Computed values

Calculations on a sheet of Si2Te3 in P-31m (1 layer) with r2SCAN+rVV10 yield an energy of formation of 0.1 eV/atom. With r2SCAN, we obtain for LaTi2Zn9 in R-3m, rhombohedral an energy of formation of -0.3 eV/atom. With HSE06, we obtain for SrRh2 in P63/mmc a calculated band gap of 0.0 eV. When SrRh2 (C15, Fd-3m) is measured, the band gap is 0 eV (a metal, no gap). With r2SCAN, we obtain for the neutral sodium vacancy (V_{Na}) (4-fold site) in Na2CaP2O7 in P-1, triclinic (48-atom supercell) a net spin moment of the cell of 1 μB and a largest spin moment on one atom of 0.110 μB. With r2SCAN, we obtain for a neutral S vacancy (site 5 of 5) in a sheet of Pt3TeS5 (27-atom cell) a calculated widest gap near the Fermi level of 0.492 eV and a calculated gap between filled and empty levels of 0.492 eV. Calculations on rhenium at the aluminum position (Re_{Al}) (site 3 of 3) in WAl5 in P6_322, hexagonal (1/30 substitution) with r2SCAN+SOC yield a density of states within about 0.4 eV of the Fermi level of 0.263 states/eV per atom. Calculations on a neutral Se vacancy (site 1 of 2) in MnSe in R-3m (24-atom cell, Se-rich) with PBEsol (remark: not the ground state) yield a defect formation energy of 2.9 eV. With PBEsol, we obtain for S substituting for F (site 1 of 2) in Cd4OF6 in P42/nmc (1 in 24) (remark: doubtful) a calculated widest gap near the Fermi level of 1.205 eV. Calculations on the (11-20) facet of Mg4IrPdIn2 in P-6m2, hexagonal (film thickness 9.2 Å) with LDA (remark: doubtful: it includes the strain energy of another functional's geometry) yield a surface energy of 1.3 J/m2. Calculations on the (100) facet of CoNi4 in I4/m, tetragonal (film thickness 8.2 Å) with PBEsol yield a net moment of 0.9 μB/atom. With BEEF-vdW, we obtain for a 2D slab of Hf3SSe2Te3 in R3, rhombohedral (number of layers: 1) an energy of formation of -1.1 eV/atom. Calculations on Mg3Zn2Sn in P4/mmm, tetragonal with BEEF-vdW yield a density of states within about 0.2 eV of the Fermi level of 0.383 states/eV per atom.